compound & method & remark & result & observed \\
\hline
Ge0.875Sn0.125/Si0.75Ge0.25 on Si0.5Ge0.5(001) & HSE06 + spin-orbit coupling & - & electron barrier from Ge0.875Sn0.125 into Si0.75Ge0.25 -0.346 eV; hole barrier from Ge0.875Sn0.125 into Si0.75Ge0.25 0.921 eV; calculated Eg(Si0.75Ge0.25) 0.869 eV & - \\
KTaxNb1−xO3 (x = 0.25)/SrTiO3, pseudomorphic on SrTiO3(001) & a dielectric-dependent hybrid + spin-orbit coupling & this method failed a lab check: barrier for electrons & electron barrier from KTa0.25Nb0.75O3 into SrTiO3 0.634 eV & - \\
Zn0.375Cd0.625Se/Zn0.5Mg0.5Se0.8125Te0.1875 on InP(001) & HSE06 + spin-orbit coupling & - & electron barrier from Zn0.375Cd0.625Se into Zn0.5Mg0.5Se0.8125Te0.1875 0.787 eV; hole barrier from Zn0.375Cd0.625Se into Zn0.5Mg0.5Se0.8125Te0.1875 0.102 eV; calculated Eg(Zn0.375Cd0.625Se) 1.62 eV; calculated Eg(Zn0.5Mg0.5Se0.8125Te0.1875) 2.51 eV & - \\
AlAs1−xSbx (x = 0.625)/ZnTe, pseudomorphic on ZnTe(110) & HSE06 + spin-orbit coupling & this method failed a lab check: barrier for electrons & electron barrier from AlAs0.375Sb0.625 into ZnTe 0.237 eV & - \\
In0.4375Al0.5625P/AlP on GaAs(001) & HSE06 + spin-orbit coupling & - & electron barrier from In0.4375Al0.5625P into AlP -0.377 eV; hole barrier from In0.4375Al0.5625P into AlP 0.0865 eV; calculated Eg(In0.4375Al0.5625P) 2.18 eV; calculated Eg(AlP) 1.89 eV & - \\
InxGa1−xAs (x = 0.8125)/InxGa1−xAs (x = 0.6875), pseudomorphic on InP(001) & HSE06 + spin-orbit coupling & - & electron barrier from In0.8125Ga0.1875As into In0.6875Ga0.3125As 0.0203 eV; hole barrier from In0.8125Ga0.1875As into In0.6875Ga0.3125As 0.0357 eV; calculated Eg(In0.8125Ga0.1875As) 0.421 eV; calculated Eg(In0.6875Ga0.3125As) 0.477 eV & - \\
AgNbO3/NaSbO3, pseudomorphic on NaTa0.5Sb0.5O3(001) & a dielectric-dependent hybrid + spin-orbit coupling & this method failed a lab check: barrier for electrons & electron barrier from AgNbO3 into NaSbO3 -0.248 eV & - \\
In0.3125Ga0.6875As0.75Sb0.25/In0.3125Al0.6875As0.375Sb0.625, pseudomorphic on InP(001) & HSE06 + spin-orbit coupling & - & electron barrier from In0.3125Ga0.6875As0.75Sb0.25 into In0.3125Al0.6875As0.375Sb0.625 0.840 eV; hole barrier from In0.3125Ga0.6875As0.75Sb0.25 into In0.3125Al0.6875As0.375Sb0.625 -0.160 eV; calculated Eg(In0.3125Ga0.6875As0.75Sb0.25) 0.495 eV; calculated Eg(In0.3125Al0.6875As0.375Sb0.625) 1.17 eV & - \\
In0.3125Ga0.6875As/In0.75Ga0.25As0.1875P0.8125 on In0.25Ga0.75As(001) & HSE06 + spin-orbit coupling & - & electron barrier from In0.3125Ga0.6875As into In0.75Ga0.25As0.1875P0.8125 0.196 eV; hole barrier from In0.3125Ga0.6875As into In0.75Ga0.25As0.1875P0.8125 0.337 eV; calculated Eg(In0.3125Ga0.6875As) 0.809 eV; calculated Eg(In0.75Ga0.25As0.1875P0.8125) 1.34 eV & - \\
PbZrxGe1−xO3 (x = 0.5)/NaSbO3, pseudomorphic on SrTiO3(001) & a dielectric-dependent hybrid + spin-orbit coupling & this method failed a lab check: barrier for electrons & electron barrier from PbZr0.5Ge0.5O3 into NaSbO3 -1.49 eV & - \\
InAs/In0.25Al0.75As0.625Sb0.375, pseudomorphic on InP(001) & HSE06 + spin-orbit coupling & - & electron barrier from InAs into In0.25Al0.75As0.625Sb0.375 1.14 eV; hole barrier from InAs into In0.25Al0.75As0.625Sb0.375 0.0328 eV; calculated Eg(InAs) 0.319 eV; calculated Eg(In0.25Al0.75As0.625Sb0.375) 1.50 eV & - \\
InxAl1−xAs (x = 0.5)/InxGa1−xSb (x = 0.1875), pseudomorphic on In0.75Al0.25As(110) & HSE06 + spin-orbit coupling & - & electron barrier from In0.5Al0.5As into In0.1875Ga0.8125Sb 0.302 eV; hole barrier from In0.5Al0.5As into In0.1875Ga0.8125Sb -1.08 eV; calculated Eg(In0.5Al0.5As) 1.16 eV; calculated Eg(In0.1875Ga0.8125Sb) 0.382 eV & - \\
GaAs/AlAs on AlAs(001) & HSE06 + spin-orbit coupling & - & electron barrier from GaAs into AlAs 0.118 eV; hole barrier from GaAs into AlAs 0.603 eV; calculated Eg(GaAs) 1.27 eV; calculated Eg(AlAs) 1.99 eV & the interface of GaAs with AlAs: conduction band offset = 0.29 eV (AlAs's edge is the higher, 300 K), valence band offset = 0.55 eV (in size) \\
GaP1−xSbx (x = 0.6875)/InxAl1−xP (x = 0.0625), pseudomorphic on In0.082Ga0.918As(001) & HSE06 + spin-orbit coupling & - & electron barrier from GaP0.3125Sb0.6875 into In0.0625Al0.9375P -0.510 eV; calculated Eg(In0.0625Al0.9375P) 1.87 eV & - \\
InxGa1−xAs (x = 0.9375)/AlxGa1−xSb (x = 0.75), pseudomorphic on In0.875Al0.125As(001) & HSE06 + spin-orbit coupling & - & electron barrier from In0.9375Ga0.0625As into Al0.75Ga0.25Sb 1.28 eV; hole barrier from In0.9375Ga0.0625As into Al0.75Ga0.25Sb -0.374 eV; calculated Eg(In0.9375Ga0.0625As) 0.322 eV; calculated Eg(Al0.75Ga0.25Sb) 1.23 eV & - \\
InxGa1−xP (x = 0.1875)/ZnS1−xTex (x = 0.1875), pseudomorphic on In0.125Ga0.875P(110) & HSE06 + spin-orbit coupling & this method failed a lab check: barrier for electrons & electron barrier from In0.1875Ga0.8125P into ZnS0.8125Te0.1875 -0.0644 eV & - \\